Calculated properties

| crystal | system | theory | remark | principal fluorine-19 hyperfine coupling closest to zero [MHz] | intermediate-magnitude principal value of the ¹⁹F hyperfine tensor [MHz] | principal value of A(¹⁹F) with the largest magnitude [MHz] | core-polarization contribution to the isotropic ¹⁹F hyperfine constant [MHz] |
|---|---|---|---|---|---|---|---|
| baddeleyite (ZrO<sub>2</sub>) | Nb-F pair (Nb<sub>Zr</sub>–F<sub>i</sub>), charge -1, spin 1/2, about C1 symmetry, nucleus: F with 3 Zr at 2.19 to 2.40 Å and 4 O at 2.29 to 2.45 Å, part of the defect, 3.31 Å from the atom with the most spin | HSE06 | in a test radical the isotropic part was over 25% off the all-electron value | 1.87 | -5.06 | -6.90 | -0.91 |